DFT results

rev-vdW-DF2 run on NH3 adsorbate on the clean (111) surface of copper, coverage 1.14 per nm², intact finished: shortest N_ads–Cu_surf bond distance = 2.10 Å